First-principles data

Formula & Space group & Functional & Result \\
\hline
Sr₅Si₂As & I4/mcm, tetragonal & r2SCAN & dNN(Si–Si) 2.51 Å; closest Sr–Si contact distance 3.23 Å; closest Sr–As contact distance 3.42 Å \\
Ta₂Y₅C₇ & Cmmm, orthorhombic & r2SCAN & dNN(C–C) 1.35 Å; closest Ta–C contact distance 2.14 Å; closest Y–C contact distance 2.45 Å \\
Ga₂Fe₃ & C2/m, monoclinic & r2SCAN & dNN(Fe–Fe) 2.46 Å; closest Fe–Ga contact distance 2.52 Å \\
Sn₂Ni₆Ca₃ & Im-3m, cubic & r2SCAN & closest Ni–Sn contact distance 2.55 Å; closest Ca–Ni contact distance 2.81 Å \\
C₃₀H₁₅IN₉ & P1, triclinic & r2SCAN+rVV10 & closest C–H contact distance 1.08 Å; closest C–N contact distance 1.16 Å; dNN(C–C) 1.36 Å; closest C–I contact distance 2.08 Å \\
CoFeCr4S8 & F-43m & r2SCAN & closest Co–S contact distance 2.29 Å; closest Fe–S contact distance 2.30 Å; closest Cr–S contact distance 2.40 Å \\
Ba₆SeS₄ & Cmcm, orthorhombic & r2SCAN+rVV10 & closest Ba–S contact distance 3.09 Å; closest Ba–Se contact distance 3.33 Å \\
PtSr₆As₂N & P2₁/c, monoclinic & r2SCAN+rVV10 & closest Sr–N contact distance 2.58 Å; closest Sr–Pt contact distance 2.95 Å; closest Sr–As contact distance 3.11 Å \\
SrV6O11 & P21/m & r2SCAN+U & closest V–O contact distance 1.75 Å; closest Sr–O contact distance 2.70 Å \\
NiRbP & P2₁/m, monoclinic & r2SCAN+rVV10 & closest Ni–P contact distance 2.22 Å; closest Rb–P contact distance 3.39 Å \\
La4SnSi3 & Cm & r2SCAN & dNN(Si–Si) 2.50 Å; closest Sn–Si contact distance 2.71 Å; closest La–Si contact distance 3.10 Å \\
AlCu₃Y₄ & Pmm2, orthorhombic & r2SCAN & dNN(Cu–Cu) 2.61 Å; closest Cu–Al contact distance 2.64 Å; closest Y–Cu contact distance 2.86 Å \\